bare Pt(111) surface, reaction Et* + H* → C2H6 (ligand's removal by adsorbed hydrogen; following C2H6 → Et* + H*), 1.07 nm² cell | transition-state theory on RPBE//r2SCAN+rVV10 (remark: not checked against measurements; its electronic state is in doubt) | log10 of k in 1/s for the activated step at a temperature of 100 °C: 2.5 | log10 of k in 1/s for the activated step at a temperature of 200 °C: 4.8 | log10 of k in 1/s for the activated step at a temperature of 300 °C: 6.3 | log10 of k in 1/s for the activated step at a temperature of 400 °C: 7.3